Computed values

At the DFT (r2SCAN) level, RbKW2O6 in Fm-3m shows an atomic volume of 12 Å³/atom. According to PBE+SOC, As substituting for Si (site 2 of 5) in SnSi5 in P3m1 (1 in 20) has a calculated occupied-unoccupied gap of 0.000 eV. According to DFT (PBEsol), a (11-20)-oriented GaAlInP3 surface in P3m1, no. 156 (film 7.9 angstroms in thickness) has an avg. NN distance r_NN of 2.365 Å, a slab thickness between the outermost nuclei of 6.776 Å and a shortest interatomic distance d_min of 2.325 Å. According to rSCAN, ordered Mo2.5W0.5Re in P-4m2, no. 115 (remark: doubtful: it includes the strain energy of another functional's geometry) has a mixing enthalpy with respect to Pm-3n W3Re and Pm-3n Mo3Re of -2.601 meV/atom. At the DFT (PBE) level, a (100)-oriented Sr2TiSnO6 surface in P4/mbm, no. 127 (film 11.3 angstroms in thickness) shows a CBM depth below vacuum of 3.9 eV. According to DFT (PBEsol), germanium incorporated on the silicon sublattice in Heusler MnCo2Si in Fm-3m, no. 225 (substitution level 1/8) (remark: doubtful: the average over energy may be far from the value at the Fermi level itself, and can even change the other way) has a spin polarization near the Fermi level of 57.61 %. At the SCAN level, a sheet of InGaSeTe (remark: doubtful) shows a CBM depth below vacuum of 4.5 eV. According to PET-OMAD-S (machine-learned potential), CuPt-ordered InGaAs2 in R3m has an atomic volume of 26 Å³/atom. According to DFT (LDA), a sheet of MoReSe4 in Cm (1 layer) (remark: doubtful: it includes the strain energy of another functional's geometry) has an enthalpy of formation of -0.4 eV per atom. At the HSE06@PBE level, a (100)-oriented ZnSiO3 surface in C2/m, no. 12 (film 11.8 angstroms in thickness) shows an ionization potential (IP) of 7.8 eV. According to r2SCAN+D3(BJ), a two-dimensional structure of CuSe in P4/nmm, no. 129 (number of layers: 3) has a WF of 5.8 eV. At the DFT (PBE) level, a (0001) film of Co (about 10 Å thick, with Al for the outermost Co) shows a WF of 4.0 eV. At the MACE-MPA-0 (machine-learned potential) level, a (11-20)-oriented WMo2C3 surface in P-6m2, no. 187 (film 4.3 angstroms in thickness) shows a surface energy σ of 3.4 J/m2. According to DFT (PBE), a neutral silicon monovacancy (next to 4 Si) in ordered Ge0.125Si0.875 in P-43m, no. 215 (germanium-rich, 32 atoms/cell) has a defect formation enthalpy ΔH_f of 3.5 eV. According to DFT (PBEsol), ordered Ta0.5Nb0.5Al3 in C2/m, no. 12 has an a-axis length of 9.353 Å, a lattice parameter b of 3.827 Å and a lattice parameter c of 7.654 Å. According to HSE06@PBE, a neutral F vacancy in Ba2F2BrCl in P4mm (24-atom cell) has a calculated largest energy gap near the Fermi level of 4.630 eV, a calculated occupied-unoccupied gap of 1.080 eV, a net spin magnetization integrated over the cell of 1 μ_B and a largest on-site spin moment of 0.029 μ_B.